First-principles data

When the vacancy–F complex (V_O–F_O) in cubic yttrium oxide (charge +1, atom: Y with 4 O at 2.22 to 2.30 Å and 1 F at 2.35 Å, 2.3 Å from the defect) is calculated with r2SCAN, the Bader charge of Y (ground state) is 1.38 e and the change in the Bader charge of Y (from the perfect crystal) is -0.82 e.
When isolated Y atom on free-standing monolayer 1H-MoS2 containing a tilt grain boundary of misorientation angle 21.8° made of 5- and 7-membered rings with S-S homoelemental bonds (where it lands) is calculated with r²SCAN+rVV10, the Bader charge of Y is 1.87 e, the Hirshfeld moment of Y is 0.00 μB, the net spin moment is 1 μB, the shortest Y-S distance is 2.51 Å and the shortest Y-Mo distance is 3.24 Å.